Simulation summary

Ag on Mg's site in MgZnSe2 [P-4m2] (an ordered alloy) was studied in HSE06 (remark: a lower state may be missing), where its luminescence band width at room temperature for capture of an electron by the defect with charge 0 equals 0.29 eV.
Within HSE06, a substitutional Se impurity at the N site (Se_N) in monoclinic ordered Ga0.125Al0.875N [Cm, #8] (ordered alloy, 4b site with 3 Al and 1 Ga nearest neighbors at an average distance of 1.90 Å) (remark: a lower state may be missing; this method missed its lab check on levels) is found to have a full width at half maximum of the emission band at room temperature for hole capture at charge 0 of 0.72 eV.
Interstitial Fe in Ga3AlP4 [P-43m] (an ordered alloy) was studied in HSE06 (remark: a lower state may be missing; this method missed its lab check on levels), where its luminescence band width at room temperature for capture of an electron by the defect with charge +2 equals 0.22 eV.
Within DD-RSH-CAM, a substitutional Ag impurity at the Al site (Ag_Al) in cubic ordered AlSb0.75As0.25 [P-43m, #215] (ordered alloy) is found to have a luminescence band width at room temperature for capture of an electron by the defect with charge -1 of 0.21 eV.
Within HSE06, a substitutional Fe impurity at the Al site (Fe_Al) in monoclinic Al7BN8 [Cm, #8] (ordered compound, not a random alloy, Wyckoff site 4b, 4 × N at d_avg = 1.90 Å) (remark: this method missed its lab check on levels) is found to have a full width at half maximum of the emission band at room temperature for hole capture at charge -1 of 0.60 eV.
An interstitial Cu atom (Cu_i) in bixbyite La2O3 was studied in HSE06 (remark: a lower state may be missing; the carriers may be the host's own; this method missed its lab check on levels), where its luminescence band width at room temperature for capture of an electron by the defect with charge +2 equals 0.68 eV.
A substitutional Rh impurity at the Ga site (Rh_Ga) in cubic ordered Ga0.25Al0.75P [P-43m, #215] (ordered alloy) was studied in DD-RSH-CAM, where its luminescence band width at room temperature for capture of an electron by the defect with charge 0 equals 0.31 eV.
Within DD-RSH-CAM, Ca on Al's site in InAl3As4 [P-43m] (an ordered alloy) (remark: not converged with the cell's size; this method missed its lab check on levels) is found to have a luminescence band width at room temperature for capture of an electron by the defect with charge 0 of 0.28 eV.
Within HSE06, Rh on Ce's site in ceria (CeO2) [Fm-3m] is found to have a full width at half maximum of the emission band at room temperature for hole capture at charge -1 of 0.47 eV.
An interstitial Ti atom (Ti_i) in tetragonal ZrSiO4 [I4_1/amd, #141] was studied in HSE06 (remark: a lower state may be missing; this method missed its lab check on levels), where its full width at half maximum of the emission band at room temperature for hole capture at charge +2 equals 0.69 eV.
Within HSE06, an interstitial P atom (P_i) in rhombohedral BaTiO3 [R3m, #160] (remark: a lower state may be missing; this method missed its lab check on levels) is found to have a full width at half maximum of the emission band at room temperature for hole capture at charge +2 of 0.78 eV.